First-principles data

O_i near the SiO2/Si0.5Ge0.5(001) interface, Si0.5Ge0.5 strained to Si, 0.3 Å into the amorphous SiO2 from interface 1, bonded to 2 Si at charge 0, bonded to 2 Si at charge -2, Fermi level at the VBM of Si0.5Ge0.5, against O2 molecules by r²SCAN (remark: one site in one model; not checked against measurements) → E_form(q = 0) -3.90 eV
CHC(O)CC(CH)O adsorbed on the Ir (100) facet by r²SCAN+rVV10//rev-vdW-DF2 (remark: the same calculation in rev-vdW-DF2 missed its lab check) → formation energy relative to CH4(g), H2O(g) and H2(g) 5.80 eV
B-precovered Ru(10-15) (11.8 B per nm²) with adsorbed BH2, slab area 1.35 × 10⁻¹⁴ cm² per cell by optB88-vdW//rev-vdW-DF2 (remark: the same calculation in rev-vdW-DF2 missed its lab check on clean surfaces) → formation energy relative to BH3(g) and H2(g) -2.13 eV, ΔE_ads relative to the clean surface (positive = weaker adsorption) 0.32 eV
Rh(hfac)(CO) adsorbed on Rh(100), hfac: hexafluoroacetylacetonate by RPBE//rev-vdW-DF2 (remark: the same calculation in rev-vdW-DF2 missed its lab check) → ΔE_form, energy zero set by solid Rh and CH4, H2O, HF and H2 gases 12.91 eV
SiH3SiHSiH3 adsorbed on Si-terminated CoSi2(111) precovered with 9.0 Cl per nm², 1.12 nm² cell by rev-vdW-DF2 (remark: this method missed its lab check on clean surfaces; the layer rearranges into a higher form than its reference, and a lower one may exist; may include a further rebuilding of the surface) → formation energy relative to SiH4(g) and H2(g) 0.97 eV
Ni(CH2CHCH2) adsorbed on Al-terminated NiAl(100) by rev-vdW-DF2 (remark: this method missed its lab check) → formation energy w.r.t. Ni(s) + CH4(g) + H2(g) 1.16 eV
V_O defect in amorphous In-Si oxide, In/Si = 5/1, site-averaged, EF at the CBM, relative to ½O2 by HSE06 (relaxed in HSE06) (remark: a learned potential made the glass; not checked against measurements) → E_form, charge state +2 2.77 eV
SiFI2 adsorbed on Mo/Si-terminated tetragonal MoSi2(110) by optB88-vdW//rev-vdW-DF2 (remark: the same calculation in rev-vdW-DF2 missed its lab check) → formation energy relative to HF(g), SiH4(g), HI(g) and H2(g) -5.25 eV
atomic H on Si-terminated IrSi(011) (b < a < c setting) with 8.3 I per nm² preadsorbed, slab area 1.57 × 10⁻¹⁴ cm² per cell by r²SCAN+rVV10//rev-vdW-DF2 (remark: the same calculation in rev-vdW-DF2 missed its lab check on clean surfaces) → formation energy relative to H2(g) -0.64 eV, ΔE_ads relative to the clean surface (positive = weaker adsorption) -0.11 eV
CN adsorbed on Al-terminated Ni2Al3(10-11) by rev-vdW-DF2 (remark: this method missed its lab check) → formation energy relative to CH4(g), NH3(g) and H2(g) 1.66 eV
Cl occupying the oxygen site in underdense a-InGaZnO4 (ρ = 5.53 g cm⁻³), O position (host bonds before the defect: Zn 2.07 Å, In 2.09 Å, In 2.15 Å, Zn 2.17 Å), EF = E_CBM, relative to ½Cl2 and ½O2 by HSE (remark: a learned potential made the glass; not checked against measurements; one site in one model; includes a lasting rearrangement of the glass) → E_form, charge state +1 1.62 eV
Ga replacing Hf near the interface of an amorphous HfO2 layer on amorphous InGaZn4O7, 6.0 Å into the amorphous HfO2 from interface 2, at a site bonded to 6 O, Fermi level at the VBM of amorphous InGaZn4O7, against α-Ga and hcp Hf by HISS (remark: one site in one model; not converged with the cell's size; a hybrid's energy for a metal is a doubtful reference; not checked against measurements) → E_form(q = +3) 3.94 eV
extra O atom at an interstitial site near the amorphous HfO2/amorphous In2O3 interface, 3.1 Å into the amorphous HfO2 from interface 1, bonded to 3 Hf at charge 0, bonded to 3 Hf at charge -2, Fermi level at the VBM of amorphous In2O3, against O2 molecules by HSE (remark: one site in one model; includes a wider rearrangement of the stack; the defect moves or rebonds away from this site; not converged with the cell's size; not checked against measurements) → E_form(q = 0) -0.24 eV
HfH(cyclo[CCHCHCHCH])Cp adsorbed on Hf/N-terminated HfN(100) by RPBE//rev-vdW-DF2 (remark: the same calculation in rev-vdW-DF2 missed its lab check) → formation energy w.r.t. Hf(s) + CH4(g) + H2(g) 10.67 eV
interstitial H in amorphous SnO2, mean over 15 sites with 2 Sn around the hydroxyl's O, Fermi level at the conduction band minimum, against ½H2 by HSE (remark: a learned potential made the glass; not checked against measurements) → E_form, charge state +1 -1.54 eV
amorphous gallium zinc oxide (Ga:Zn = 2:1 in atomic ratio) with interstitial oxygen, at a site where it rests at charge 0 as a peroxide ion, with O bonded to Ga at 1.90 Å, and O bonded to Zn at 2.05 Å, Zn at 2.08 Å, Ga at 2.19 Å, Fermi level at the conduction band minimum, against ½O2 by HSE (remark: a learned potential made the glass; not checked against measurements, and a related check on crystals missed; a single hole may be bound too weakly; one site in one model; includes a lasting rearrangement of the glass) → E_form, charge state -1 -0.15 eV